We ran PBE on Sn4S6TeSe (space group Cm) and found that its formation enthalpy is -0.30 eV/atom.
We ran r2SCAN on the (110) surface plane of cubic VFeSb (slab thickness = 10.1 Å) (remark: doubtful) and found that its VBM depth below vacuum is 4.30 eV.
We ran r2SCAN on HfTiS₄ (space group P2/m) (remark: doubtful) and found that its m_e* is 0.61 m0.
We ran GLLB-SC on a sheet of CuI (space group P3m1) (4 layers) and found that its m_e* is 0.29 m0.
We ran PET-OMat-S (machine-learned potential) on the point defect W_Ti in Ti₂HfCN₂ (space group P3̄m1) (1 of 8 replaced) and found that its ΔE_sub is 2.45 eV.
We ran mBJ on the point defect S_P (site 2 of 4) in GaAl₄P₄As (space group Cm) (1 of 12 replaced) and found that its theoretical widest DOS gap near the Fermi level E_F is 2.129 eV and its theoretical gap between the highest occupied and lowest unoccupied levels is 0.000 eV.
We ran HSE06 on a sheet of Pb4SeS3 (remark: doubtful) and found that its VBM depth below vacuum is 7.28 eV.
When a two-dimensional structure of BiSbS₃ (space group C2/m) (thickness 1 layer) is calculated with PBE+D3(BJ), the formation enthalpy is -0.30 eV/atom.